First-principles data

At the PET-OMat-S (machine-learned potential) level, As2BiY3 in P-3m1, No. 164 (-0.8% biaxial strain in the (0001) plane) shows an energy relative to the unstrained cell of 1.063 meV/atom and a mean in-plane stress, positive in tension of -0.789 GPa.
According to MACE-MPA-0 (machine-learned potential), KNa2POS3 in Cm (+1.5% biaxial strain in the (001) plane) has an energy relative to the unstrained cell of 0.872 meV/atom and a mean in-plane stress, positive in tension of 0.394 GPa.
At the MACE-MPA-0 (machine-learned potential) level, Mn2OsSi in Pmmm (-1.2% biaxial strain in the (100) plane) shows an energy relative to the unstrained cell of 3.049 meV/atom and a mean in-plane stress, positive in tension of -3.240 GPa.
According to PET-OMat-S (machine-learned potential), BeGeNa2SSe3 in P1, No. 1 (+1.5% biaxial strain in the (001) plane, other dimensions held) has an energy relative to the unstrained cell of 2.773 meV/atom and a mean in-plane stress, positive in tension of 1.204 GPa.
According to DFT-LDA, ordered GaP0.25As0.25Sb0.5 in Pmm2, No. 25 (+0.75% uniaxial strain along [010]) has an energy relative to the unstrained cell of 0.365 meV/atom and a uniaxial stress, positive in tension of 0.721 GPa.
According to GFN1-xTB (tight binding), Be3HgTe4 in P-43m (-1.5% biaxial strain in the (110) plane) has an energy relative to the unstrained cell of 5.405 meV/atom and a mean in-plane stress, positive in tension of -2.445 GPa.
At the PET-OMAD-S (machine-learned potential) level, Rb2ScSe4Y in P2/m, No. 10 (+2.4% uniaxial strain along [001]) shows an energy relative to the unstrained cell of 2.968 meV/atom and a uniaxial stress, positive in tension of 1.390 GPa.
According to PET-OMat-S+D3(BJ) (machine-learned potential), rhombohedral Bi2Te3 in R-3m, No. 166 (-1.2% uniaxial strain along [1-100]) has an energy relative to the unstrained cell of 0.537 meV/atom and a uniaxial stress, positive in tension of -0.413 GPa.
At the SevenNet-l3i5+D3(BJ) (machine-learned potential) level, Ga2TeSe in R3m (+3% biaxial strain in the (0001) plane) shows an energy relative to the unstrained cell of 11.70 meV/atom and a mean in-plane stress, positive in tension of 2.237 GPa.
At the DFT (PBEsol) level, CsInO8W2 in P-3m1, No. 164 (-3% biaxial strain in the (10-10) plane, other dimensions held) shows an energy relative to the unstrained cell of 7.697 meV/atom and a mean in-plane stress, positive in tension of -2.186 GPa.
At the GFN1-xTB (tight binding) level, Al2AsGaP2 in I-4m2, No. 119 (+1.5% biaxial strain in the (001) plane) shows an energy relative to the unstrained cell of 2.826 meV/atom and a mean in-plane stress, positive in tension of 1.367 GPa.
According to r2SCAN meta-GGA, Ca2SnF8 in C2/m (+0.75% shear strain between [010] and [001]) has an energy relative to the unstrained cell of 0.040 meV/atom and a shear stress of 0.120 GPa.
At the PET-MAD-S 1.6+D3(BJ) (machine-learned potential) level, ordered Cd0.25Zn0.75Se0.5Te0.5 in Cm, No. 8 (+1.2% biaxial strain in the (001) plane) shows an energy relative to the unstrained cell of 1.853 meV/atom and a mean in-plane stress, positive in tension of 0.914 GPa.
At the DFT (PBEsol) level, Ge2Se5Sn4Te in P3m1, No. 156 (-1.5% biaxial strain in the (11-20) plane) shows an energy relative to the unstrained cell of 3.494 meV/atom and a mean in-plane stress, positive in tension of -1.540 GPa.
At the PET-OMat-S (machine-learned potential) level, B2 CoTi in Pm-3m, No. 221 (+3% biaxial strain in the (110) plane, other dimensions held) shows an energy relative to the unstrained cell of 23.86 meV/atom and a mean in-plane stress, positive in tension of 9.122 GPa.
According to r2SCAN meta-GGA, GeLi2PbS4 in I-42m, No. 121 (-1.2% uniaxial strain along [001]) has an energy relative to the unstrained cell of 0.304 meV/atom and a uniaxial stress, positive in tension of -0.400 GPa.